Simulation summary

r2SCAN meta-GGA predicts that the (101) surface of SmPd2Ge2 (#139) (terminated by Pd over Ge) has a work function of 4.8 eV.

r2SCAN meta-GGA gives the (211) surface of SrRu4Sb12 (Im-3) (ending in Sb over SrRu2) a work function of 4.0 eV.

r2SCAN meta-GGA gives the (11-20) surface of DyMo6S8 Chevrel phase (terminated by half a layer of S over half a layer of S and Mo) a work function of 5.2 eV.

r2SCAN meta-GGA predicts that the (001) surface of LaPdAuGe2 (#129) (terminated by La over Ge) has a work function of 2.3 eV.

r2SCAN meta-GGA predicts that the (10-11) surface of Ti8Al4CO3 (#164) (terminated by Ti over Al, Ti, C, Ti, Al, O and Ti) has a work function of 3.5 eV.

r2SCAN meta-GGA gives the (0001) surface of SrAlSi (#187) (terminated by AlSi over Sr) a work function of 4.6 eV.

r2SCAN meta-GGA predicts that the (001) surface of Cu7Ag (#123) (terminated by Cu over Cu, Cu, Cu, Cu, Cu and Cu) has a work function of 4.5 eV.

r2SCAN meta-GGA predicts that the (010) surface of Sc2RhB6 (#55) (terminated by Sc over B) has a work function of 4.3 eV.

r2SCAN meta-GGA predicts that the (111) surface of Fe2CoGe (#216) (terminated by Fe over Co) has a work function of 4.1 eV.

r2SCAN meta-GGA gives the (001) surface of EuPd2Si2 (#139) (terminated by Si over 2 Pd) a work function of 4.7 eV.

r2SCAN meta-GGA predicts that the (100) surface of La3Ag (#123) (terminated by 2 La over LaAg) has a work function of 2.8 eV.

r2SCAN meta-GGA predicts that the (103) surface of SmCu2Ge2 (#139) (terminated by Cu over Ge) has a work function of 4.1 eV.

r2SCAN meta-GGA gives the (010) surface of Zr4CuSi4 (C2/m) (ending in Zr4CuSi4 over Zr4CuSi4) a work function of 4.0 eV.

r2SCAN meta-GGA gives the (101) surface of Sc2Mg2Ag (#139) (terminated by Mg over Ag) a work function of 3.8 eV.

r2SCAN meta-GGA predicts that the (0001) surface of ThRhSn (#189) (terminated by Rh2Sn3 over Th3Rh) has a work function of 4.8 eV.

r2SCAN meta-GGA predicts that the (10-11) surface of B8 aluminum arsenide (terminated by half a layer of Al over As) has a work function of 5.0 eV.

r2SCAN meta-GGA predicts that the (110) surface of NbNi4P16 (#15) (terminated by NiP2 over 2 P) has a work function of 5.1 eV.

r2SCAN meta-GGA predicts that the (110) surface of Mg2NiIr5B2 (#127) (terminated by half a layer of Ni over MgIr2) has a work function of 4.5 eV.

r2SCAN meta-GGA predicts that the (100) surface of HfNiGe (Pnma) (ending in Hf over Ni) has a work function of 3.0 eV.

r2SCAN meta-GGA gives the (11-21) surface of Sc3Rh3GeAs2 (P-62m) (ending in 2 As over 2 Sc) a work function of 4.0 eV.

r2SCAN meta-GGA gives the (010) surface of Ba4Y2Cu6O13 (Pmmm) (ending in BaYO2 (out of Ba2YO2) over Cu3O4) a work function of 2.9 eV.

r2SCAN meta-GGA gives the (101) surface of Ta3Pd2 (#139) (terminated by Ta over Pd, Ta and Ta) a work function of 3.8 eV.

r2SCAN meta-GGA gives the (110) surface of Sc6Zr2N (#15) (terminated by half a layer of Sc over Sc and Sc) a work function of 3.0 eV.

r2SCAN meta-GGA gives the (001) surface of Sc5AsSe4 (#71) (terminated by half a layer of ScSe over Se) a work function of 2.8 eV.

r2SCAN meta-GGA gives the (10-11) surface of B6C (#166) (terminated by 4 B over 2 B) a work function of 5.9 eV.

r2SCAN meta-GGA gives the (110) surface of ZrTi2N (#65) (terminated by Ti over N) a work function of 3.2 eV.

r2SCAN meta-GGA gives the (10-12) surface of Sc4C (P-3m1) (ending in Sc over Sc, Sc and Sc) a work function of 3.1 eV.

r2SCAN meta-GGA gives the (0001) surface of HfMn2 (P63/mmc) (ending in Hf over Mn) a work function of 3.9 eV.

r2SCAN meta-GGA gives the (100) surface of Sc2MgTi (#123) (terminated by MgTi over 2 Sc) a work function of 3.4 eV.

r2SCAN meta-GGA predicts that the (001) surface of Ba2Mg3In5 (#115) (terminated by Ba over In) has a work function of 2.0 eV.

r2SCAN meta-GGA gives the (210) surface of Y3ZnN (#221) (terminated by YN (out of Y2N) over YZn) a work function of 2.8 eV.

r2SCAN meta-GGA gives the (101) surface of HoNiB4 (I4/mmm) (ending in NiB2 over Ho) a work function of 3.4 eV.